Calculations on an O atom (neighbours Ga at 1.90 Å (which has 5 O), Zn at 1.93 Å (4 O), Zn at 1.97 Å (5 O), In at 2.64 Å (5 O); 2.66 Å from the defect) at an O vacancy (charge +2; the missing O was bonded to 2 In, 1 Ga and 1 Zn; nearest metals In at 2.4 Å, In at 2.5 Å, Ga at 2.6 Å, Zn at 2.9 Å and Zn at 3.0 Å) in amorphous oxide with a metal composition of In:Ga:Zn = 3:2:1 (spectral broadening 1 eV, measured ZnO peak used as the energy calibration standard) with r2SCAN with a full core hole (remark: such values missed their lab check; a learned potential made the glass) yield an E_onset (O K-edge, σ = 0.25 Mb) of 532.04 eV, a centroid energy of the O K-edge absorption spectrum between 528 and 548 eV of 538.69 eV, an O K-edge NEXAFS peak position (1st of 3) of 534.7 eV, an O K-edge absorption peak energy (2nd of 3 peaks) of 538.3 eV and a photon energy at the 3rd of 3 O K-edge absorption maxima of 540.4 eV.

With r2SCAN with half a core hole, we obtain for an O atom (neighbours Zn at 1.96 Å (which has 4 O), In at 2.10 Å (6 O), Zn at 2.14 Å (4 O), In at 2.20 Å (6 O)) in amorphous InGaZnO4 generated with a cooling rate of 270 K/ps (defect-free, melt-quenched sample 6, broadened by 1 eV, energy scale aligned to the experimental peak of ZnO) (remark: such values missed their lab check; a learned potential made the glass) an E_onset (O K-edge, σ = 0.25 Mb) of 531.83 eV, a centroid energy of the O K-edge absorption spectrum between 528 and 548 eV of 538.52 eV, an O K-edge NEXAFS peak position (1st of 2) of 534.1 eV and an O K-edge absorption peak energy (2nd of 2 peaks) of 538.1 eV.

With LAK with a full core hole on r2SCAN geometries, we obtain for an O atom (of a hydroxyl; neighbours Zn at 2.02 Å (which has 4 O), In at 2.18 Å (6 O), In at 2.37 Å (6 O); H at 0.992 Å; 0.99 Å from the defect) at interstitial H (charge +1; as a hydroxyl; nearest metals Zn at 2.4 Å, In at 2.6 Å, In at 2.7 Å, In at 3.0 Å and In at 3.1 Å) in non-crystalline In-Zn oxide of metal composition In:Zn = 5:1 (spectral broadening 1 eV, measured ZnO peak used as the energy calibration standard) (remark: such values missed their lab check; a learned potential made the glass) an E_onset (O K-edge, σ = 0.25 Mb) of 533.35 eV, a centroid energy of the O K-edge absorption spectrum between 528 and 548 eV of 539.33 eV, an O K-edge NEXAFS peak position (1st of 2) of 536.1 eV and an O K-edge absorption peak energy (2nd of 2 peaks) of 537.9 eV.

With r2SCAN with half a core hole, we obtain for an O atom (neighbours Ga at 1.86 Å (which has 4 O), Ga at 1.91 Å (4 O), Ga at 1.93 Å (4 O)) in amorphous oxide with a metal composition of In:Ga:Zn = 1:3:2 (defect-free, melt-quenched sample 5, broadened by 1 eV, energy scale aligned to the experimental peak of ZnO) (remark: such values missed their lab check; a learned potential made the glass) an E_onset (O K-edge, σ = 0.25 Mb) of 533.20 eV, a centroid energy of the O K-edge absorption spectrum between 528 and 548 eV of 539.25 eV and an O K-edge XAS peak position (only peak) of 538.3 eV.